Computed values

Nb2N in No. 162, Cu-on-Nb substitution by PBEsol on r2SCAN geometries (remark: not checked against measurements) → dissolution energy of Cu with elemental bulk Cu and Nb as reference states 2.71 eV
amorphous La2O3/amorphous HfO2 heterostructure, mean line of the regular O atoms inside the amorphous HfO2 in a stack by PBEsol on HSE06 geometries (remark: one small model of the interface) → RMS deviation of per-atom initial-state O 1s shifts from their mean 0.23 eV
gas-phase reaction TeH(iBu) → Te + isobutane by r2SCAN-D4//PBE0-D3(BJ) (remark: not checked against measurements; spin-orbit coupling is treated only roughly) → enthalpy of reaction at 298 K 69.8 kJ/mol
amorphous ZrO2/amorphous Al2O3 heterostructure, Al atom (bonded to 4 O at 1.81 to 1.97 Å; 1.6 Å from the defect's centre; 2.0 Å into the amorphous Al2O3 from the interface) at an O vacancy (charge 0; 0.3 Å into the amorphous Al2O3 from the interface) in a stack by PBEsol ΔSCF on HSE06 geometries (remark: atoms' shifts narrowly missed their lab check; one small model of the interface; the frozen core made Al's shifts 12% off in test molecules) → Al 2p BE shift (reference: mean peak position inside the amorphous Al2O3, defect absent) -0.53 eV, initial-state contribution to the Al 2p core-level shift relative to the mean line position inside defect-free amorphous Al2O3 0.34 eV, final-state contribution to the Al 2p core-level shift relative to the mean line inside defect-free amorphous Al2O3 -0.87 eV
Cu3Al in No. 59, 0.2 at.% excess Al, with the a axis shorter than b by PBEsol + dilute-defect thermodynamics (remark: the same calculation in r2SCAN missed its lab check on diffusion in compounds) → Ea,eff(V_Al, ∥b, 300 °C), formation + migration 2.86 eV, Ea,eff(V_Cu, ∥b, 300 °C), formation + migration 1.78 eV, total effective activation energy Qb for diffusion parallel to the b axis by the Cu antisite/vacancy defect pair at 300 °C, sum of formation and migration terms 3.42 eV, Q_eff for Cu interstitial-mediated diffusion, ∥ b, 300 °C (E_f + Em) 3.37 eV
amorphous SiO2 film surface with an areal OH density of 4.1/nm², MoO2Cl2 adsorbed on a full inhibitor layer of pyridine (bound by pyridine → pyridine*; 2.1 per nm²), less one molecule per cell,, 1.45 nm² cell by transition-state theory on r2SCAN+rVV10 (remark: not checked against measurements; one patch of a glass that a learned potential made; the slab has a lower form; with estimated vibrations) → Arrhenius activation energy of molecular desorption at 400 °C 0.95 eV, log10 of the pre-exponential for desorption of the adsorbed molecule without reaction, in s⁻¹, at 400 °C 17.3, log10[k_des,mol (s⁻¹)] at 250 °C 8.1, log10[k_des,mol (s⁻¹)] at 400 °C 10.2, log10[k_des,mol (s⁻¹)] at 550 °C 11.5
transition state of the gas-phase reaction RuCp2 + Si(OH)3(Si(OH)3) → Ru(Si(OH)3)Cp + Si(OH)3(cyclo[CHCHCHCHCH]), singlet path, step 2 of 2; second reactant: a molecular model of an oxygen vacancy, which is an Si-Si bond; surface modeled: silica by ωB97X-D3(BJ) → Ru-C bond length (bond that breaks during the reaction) 2.09 Å, ruthenium-carbon bond order from Mayer analysis for the bond that the reaction breaks 1.56, bond length d_Si–Si of the cleaving bond 3.39 Å, Mayer bond order of the breaking Si–Si bond 0.05, ruthenium–silicon distance for the bond that the reaction forms 2.30 Å, Mayer bond order (MBO) of the Ru–Si bond created during the reaction 0.99
Ag in No. 225, S_Ag at the ISF on the (111) plane by r2SCAN (VASP) → defect relaxation volume away from the fault, in the bulk-like region 1.7 Å^3
InGaZnO4 (R3m) with [Zr_In] = 7.7×10²⁰ cm⁻³ (6.25% of all In sites), crystal with Ga and Zn in separate layers, periodic array of neutral dopants, at the undoped r2SCAN lattice, no spin-orbit coupling by DFT-r2SCAN (remark: the same calculation in HSE06 missed its lab check) → rigid-band optical mass m*_opt along c of the undoped crystal at matched electron density 0.395 m_e, optical effective mass for E ⊥ c (pure host, rigid bands, equal electron count) 0.389 m_e
amorphous InGaZnO4, In atom (bonded to 4 O and 1 H; to 5 O without the defect; 1.88 Å from the defect) at an O vacancy holding one H (charge +1; as H on metal; the missing O was bonded to 2 In and 1 Zn; nearest metals In at 2.1 Å, In at 2.1 Å, Zn at 2.3 Å, Ga at 2.9 Å and Zn at 3.1 Å) by DFT-r2SCAN (remark: such values missed their lab check, which had only other elements; a learned potential made the glass; the structure isn't a minimum in HSE06) → QCC C_Q for In-115 283 MHz, EFG asymmetry parameter η 0.30
three-step thermal ALD of RuAl with RuH2(PF3)4, AlCl3 and H2 pulses, in that order, on Al-terminated RuAl(100), doses: 10 Pa for 2 s then 100 Pa for 10 s then 100 Pa for 10 s, with 5 s purges by a mean-field microkinetic model on RPBE//rev-vdW-DF2 (worse than guessing on published processes) (remark: this model missed its lab check; growth from the precursor alone may be false; no growth of RuAl; that may be false, as this functional puts deposition too far uphill) → net Al GPC at 400 °C 0.00 atoms/nm², net Ru GPC at 400 °C 0.00 atoms/nm²
vacancy-compensated Ca-doped wurtzite Al0.67Sc0.33N (Ca on 12.5% of cation sites, vacancies on 4.17% of N sites), stress-free, one quasi-random Al26Sc16Ca6N46 cell, uniform polarization reversal through the layered hexagonal structure by r2SCAN+rVV10 → mean displacement of the anion sublattice relative to the cation sublattice 0.761 Å, effective charge of an anion over its travel -3.12 e